First-principles data

compound	system	theory	remark	result
free-standing (001) slab of monoclinic (P21/c) HfO2 with 2 cation layers	with 2 × (O replaced by 2 F) on each face per 26 Å² cell	r2SCAN+rVV10	not checked against measurements	surface formation energy (mean of both faces, relative to the crystal and free HF and H2O at 0 K) -0.98 J/m^2; ΔE vs. bulk m-phase (P21/c) and free HF and H2O at 0 K -806.6 meV per cation; energy of the exchange reaction between the bare film and HF, evolving H2O, per O replaced by 2 F (negative if exothermic) -2.653 eV; size of the vacuum-level shift from one face to the other 0.00 eV; ionization energy shift with respect to the bare film (referenced to the bulk band edge, average of both faces) 2.23 eV
free-standing (010) slab of monoclinic (P21/c) ZrO2 with 6 cation layers	at +1.5% biaxial strain, bare	r2SCAN+rVV10	not checked against measurements	surface formation energy (mean of both faces, relative to the equally strained crystal) 1.67 J/m^2; energy with respect to strain-free monoclinic bulk (P21/c) 489.0 meV per cation; total energy of the uncleaved crystal at matching strain relative to that of undeformed monoclinic bulk (space group P21/c) 9.7 meV per cation; size of the vacuum-level shift from one face to the other 0.00 eV